Simulation summary

Calculations on HfMo2Mn in P3m1 with r²SCAN yield a theoretical density of 10.42 g/cc, a signed distance to the hull of all other phases (positive above) of 102 meV/atom, an energy of cohesion of 5.25 eV atom⁻¹ and an electronic DOS g(E$_F$) of 0.68 per eV per atom.

With r²SCAN, we obtain for NaCu(SO$_4$)F in C2/c a net magnetic moment μ of 0.00 μ_B/atom.

With r2SCAN+rVV10, we obtain for the (01$\bar{1}$8) facet of BaIn$_2$BiSb in R$\bar{3}$m an ionisation energy of 3.84 eV.

Calculations on PdPt$_2$Au in Pmmn with r²SCAN yield a theoretical density of 18.35 g/cc, a signed distance to the hull of all other phases (positive above) of 26 meV/atom, an energy of cohesion of 4.75 eV atom⁻¹ and an electronic DOS g(E$_F$) of 1.27 per eV per atom.